(2×2)-O/Ru(0001) (0.25 ML, hcp hollow), O atom (bonded to S) of intact adsorbed MeSO3H, adsorbate coverage of 0.99 per nm² by r2SCAN ΔSCF on r2SCAN+rVV10 geometries (remark: not checked against measurements; at best metastable, as a reacted form is lower) -> core-level O 1s binding-energy shift (relative to O bonded to S in gaseous MeSO3H, after adding the adsorbate-free surface's work function) -1.27 eV, initial-state part of the O 1s shift (relative to O bonded to S in gaseous MeSO3H, after adding the adsorbate-free surface's work function) 0.48 eV, final-state (screening) part of the O 1s shift (relative to O bonded to S in gaseous MeSO3H, after adding the adsorbate-free surface's work function) -1.75 eV
CsCl-type ScCu by r2SCAN with spin–orbit coupling (remark: not checked against measurements) -> ρ₀λ figure of merit in the constant-mean-free-path approximation 9.34 ×10⁻¹⁶ Ω m²
interstitial H in amorphous In-Ga oxide (In:Ga = 1:5), 180-atom sample no. 4, Fermi level at the conduction band minimum, against ½H2 by DD-PBE0 (remark: a learned potential made the glass; not checked against measurements) -> E_form (q = +1, most stable site) -0.08 eV, energy of formation at the most favourable site (charge -1, only the hydride included at -1) -0.53 eV
[TaCl2(OH)4]⁻(aq), octahedral structure, 2S + 1 = 1 by B3LYP-D4/C-PCM with 12 explicit outer waters -> mean distance from tantalum to the coordinated chlorine atoms 2.638 Å, Ta–O(H) bond length (avg.) 1.929 Å, number of hydrogen bonds donated to outer-sphere water molecules 4, no. of H-bonds accepted from outer H₂O 8
amorphous In-Ga-Zn oxide (In:Ga:Zn = 1:4:1), O atom (of a hydroxyl; neighbours Ga at 1.97 Å (which has 5 O), Ga at 2.03 Å (5 O); H at 0.976 Å; 0.98 Å from the defect) at interstitial H (charge +1; as a hydroxyl; nearest metals Ga at 2.5 Å, Ga at 2.5 Å, Ga at 2.7 Å, Ga at 2.7 Å and Ga at 2.8 Å) by HSE06 ΔSCF on r2SCAN geometries (remark: a learned potential made the glass; without the cell's charged background, about 0.2 eV higher per unit of positive charge) -> ΔBE(O 1s) relative to the O mean in the defect-free film 1.54 eV
Ir (Fm-3m), one sulfur atom captured by a single vacancy, equilibrium vacancies, 1 bar S2, compound formation excluded by r2SCAN+rVV10 on rescaled r2SCAN geometries (remark: not checked against measurements) -> log10 of the sulfur solubility (atoms per host atom) at 100 °C -27.9, log10 of the sulfur solubility (atoms per host atom) at 400 °C -17.2, log10 of the sulfur solubility (atoms per host atom) at 800 °C -12.1
wurtzite GaN (P63mc), Fe on Ga's site, neutral, 5 unpaired electrons, 1e20 defects/cm³, averaged over directions by PBEsol (partly with r2SCAN force constants) + T-matrix and Boltzmann transport (remark: the same calculation in r2SCAN missed its lab check; leaves out scattering by the defect's spin or reorientation) -> κ_L (300 K, boundary MFP 20 nm) 19.8 W m-1 K-1, κ_L (300 K, boundary MFP 100 nm) 53.9 W m-1 K-1, κ_L (300 K, boundary MFP 1000 nm) 122 W m-1 K-1
gaseous NO2, name: nitrogen dioxide by B2GP-PLYP-D3(BJ)//ωB97X-D3(BJ) (remark: not checked against measurements) -> first vertical ionization energy 11.11 eV, adiabatic ionization potential 9.52 eV, EA_v 1.21 eV, negative-ion vertical detachment energy 2.71 eV
gas-phase reaction Al(N(CH3)2)2Br → AlH(N(CH3)2)Br + CH3NCH2 by ωB97M-V//PBE0-D3(BJ) (remark: not checked against measurements) -> 298 K enthalpy of reaction 166.2 kJ/mol
free-standing (101) slab of tetragonal (P42/nmc) HfO2 with 5 cation layers, indexing cell: 3.6 × 3.6 × 5.2 Å, adsorbate: O (as peroxide), coverage per face: 1 O per 45 Å² cell by LDA on r2SCAN+rVV10 geometries (remark: not checked against measurements) -> surface energy (mean of both faces, relative to the crystal and free O2 at 0 K) 1.3 J m-2, energy with respect to the bulk monoclinic (P21/c) phase and isolated O2 at 0 K 472.2 meV per cation, energy of the parent bulk crystal relative to the bulk monoclinic (P21/c) phase 114.6 meV per cation, reaction energy per O added to the bare film as a peroxide from O2 (negative if favourable) -0.545 eV, magnitude of the vacuum potential step across the slab 0.00 eV
2H-MoSe2, interstitial ruthenium atom (Ru_i) by r2SCAN+rVV10 (remark: the spin is unsure; a lower state may be missing) -> number of unpaired electrons (q = +2) 0.0, number of unpaired electrons (q = -1) 1, number of unpaired electrons (q = -2) 0.0, Ru local moment for q = -1 (PAW sphere) 0.41 Bohr magnetons
the third transition state in the aqueous cleavage of the Si-N bond of Si(NHSiH3)(OH)2-NHSiH3 (a cluster model of silicon nitride) by OH⁻, 3 further explicit waters, etchant at 1 mol/L, associative path; at this point: Si-N breaks and H transfer by ωB97M-V/SMD//B3LYP-D4 -> Si(central)–N(leaving) Wiberg index 0.23, net atomic charge of the silicon centre from intrinsic atomic orbitals 1.82 e, net atomic charge of the leaving N from IAO population analysis -0.97 e
H-Si(100) (2×1, singly terminated dimer atoms) relative to a-SiO2 at a surface OH coverage of 4.1 nm⁻², initial uptake of MoOF4 with no inhibitor, precursor pressure at the surface 10 Pa by transition-state theory on HSE06-D3(BJ)//r2SCAN+rVV10 (no better than guessing on published processes) (remark: r2SCAN+rVV10 missed its lab check on sticking probabilities; first steps on ideal surfaces, not a film's selectivity; one patch of a glass that a learned potential made; the limits are for a further step that takes 1 s or no time; the slab has a lower form; this approach missed its lab check on selectivity; uptake on H-terminated Si is rough) -> log10 relative uptake rate (H-terminated Si vs. SiO2, 250 °C, lower limit) -11.0, log10 relative uptake rate (H-terminated Si vs. SiO2, 400 °C, lower limit) -8.4, log10 relative uptake rate (H-terminated Si vs. SiO2, 550 °C, lower limit) -6.6, upper limit on the base-10 logarithm of the ratio of precursor uptake rates on hydrogen-passivated silicon versus SiO2 at 250 °C -9.0, upper limit on the base-10 logarithm of the ratio of precursor uptake rates on hydrogen-passivated silicon versus SiO2 at 400 °C -7.0, upper limit on the base-10 logarithm of the ratio of precursor uptake rates on hydrogen-passivated silicon versus SiO2 at 550 °C -5.5
amorphous MoO3 with an OH density of 4.1 nm⁻², as a model of native Mo oxide, reaction [C4H9O3P]H* + MoO2Cl2 → [C4H9O3P]MoO2Cl* + HCl at a full inhibitor layer of butylphosphonic acid (bound by BuPO3H2 + OH* → PC4H10O3* + H2O; 3.4 per nm²), less one molecule per cell,, 1.46 nm² surface unit cell, gas-phase pressure of 10 Pa by transition-state theory on optB88-vdW//r2SCAN+rVV10 (remark: not checked against measurements; a structure isn't fully relaxed; from a constrained structure, not a true saddle; one patch of a glass that a learned potential made; the reference layer relaxed to a lower form; with estimated vibrations) -> log₁₀ of the net reaction rate per surface site (s⁻¹) at 250 °C, side reactions ignored -0.8, log₁₀ of the net reaction rate per surface site (s⁻¹) at 400 °C, side reactions ignored -0.8, log₁₀ of the net reaction rate per surface site (s⁻¹) at 550 °C, side reactions ignored -0.8
dissociation of adsorbed Mo(C2H5)F5 into adsorbed Mo(C2H4)F5 and H on Mo(110) by harmonic transition-state theory on RPBE//rev-vdW-DF2 (remark: only an estimate, as no saddle converged; a reactant or product has no intact minimum) -> base-10 logarithm of the per-site reverse rate constant in s⁻¹ at 300 °C and unit coverages 5.6
initially clean bixbyite In2O3(111) after adsorption of 0.6 HBr/nm², cell area 1.78 nm² by r2SCAN+rVV10 -> average Bader charge on added Br atoms coordinated to 2 In -0.63 e, average Br–In bond length of added Br bonded to 2 In 2.882 Å
Si(001)-(2×1):H with a single C atom directly beneath the reaction site, reaction BH3(g) + H* → BH2* + H2(g) (exchange with a surface group; the two bonds swap partners) at a surface Si atom, surface supercell of 2.36 nm² by ωB97M-V//r2SCAN+rVV10 (remark: not checked against measurements; a barrierless path may exist; a higher saddle may lie on the way; the saddle covers only a later part of the step; the saddle may be that of another motion) -> activation energy from the start of the reaction path 0.31 eV, TS energy vs. separated reactants 0.01 eV, ΔE‡_rev (adsorbed products) 0.12 eV
amorphous InGaZnO_x (In/Ga/Zn molar ratio 5/1/3), O atom (bonded to 2 In, 1 Ga and 1 Zn; 3.81 Å from the defect) at interstitial H (charge -1; as a hydroxyl; nearest metals Zn at 2.4 Å, In at 2.5 Å, In at 2.6 Å, In at 2.9 Å and In at 3.1 Å) by r²SCAN (remark: not checked against measurements; a learned potential made the glass; it may ionize in a larger cell; metals trap two of the electrons, and in HSE06 such forms are almost never as stable as charge +1; includes a lasting rearrangement of the glass; without the cell's charged background, about 0.2 eV higher per unit of positive charge; with the core hole its sign may differ) -> initial-state O 1s binding energy relative to the average for oxygen in the defect-free film 0.05 eV, O 1s BE shift (initial state only, same atom, defective minus pristine) 0.03 eV
rupture of the Si–Si bond in Si(OH)3-SiH3 (a cluster representing silicon) on acid hydrolysis with H3O⁺ in aqueous medium, 3 added explicit waters, c(etchant) = 1 mol/L, along the associative path by PBE0-D3(BJ)/SMD//B3LYP-D4 (remark: this method missed its lab check; probably too high, as the hydronium must stay beside the bond) -> Gibbs free energy of activation ΔG‡ at 25 °C for the greatest climb from the reactants or any previously reached minimum 138.2 kJ/mol, decadic logarithm of the Eyring–Polanyi rate per bond in s⁻¹ at 25 °C with etchant at 1 mol dm⁻³ -11.4
transition state for diffusion of O into the Al-terminated θ-CuAl2(001) surface, end states: most stable surface site and most stable subsurface site down to 2.15 Å, moving atom: the most weakly adsorbed of 7 O per cell (9.6 nm⁻²), others remain adsorbed by rev-vdW-DF2 (remark: the layer reconstructs the surface, and other reconstructions may be lower; a whole plane shifted sideways, so it may depend on the slab's size) -> O vib. freq. (fixed host, lower of 2 modes ⊥ to path) 361 cm⁻¹, larger of the two oxygen normal-mode frequencies transverse to the reaction path with the host immobilized 506 cm⁻¹
reaction cyclo[CH2CH2CHCHCH]* → CpH* + H* on Mo/N-terminated β-Mo2N(001) by rev-vdW-DF2 (remark: not checked against measurements) -> reaction energy for separately adsorbed reactants and products -0.35 eV
gas-phase dissociation W(CO)4(SMe2)⁺ → W(CO)3(SMe2)⁺ + CO by ωB97M-V//ωB97X-D3(BJ) (remark: not checked against measurements; far from the other functionals) -> E_diss at 0 K 1.81 eV
rock-salt SnAs, r2SCAN-relaxed structure by PBEsol + Boltzmann transport with a constant mean free path (remark: the same calculation in r2SCAN missed its lab check) -> Hall carrier concentration n_H at 295 K (from the magnitude of the mean R_H) 2.47 ×10²² cm⁻³, Hall mobility at 295 K divided by the mean free path in nm 2.68 cm2/V·s
otherwise clean Si(001)-2×1 with rebonded SB steps, reaction CH3* + H* → CH4(g) (recombinative desorption) at two neighbouring rebonded atoms at a step's foot (Si-CH3 and Si-H), 4.73 nm² cell by r2SCAN+rVV10 (remark: not checked against measurements; other bonds change too; the steps were kept buckled, though a level form with spins is lower in some methods) -> E_des of the gaseous product 0.16 eV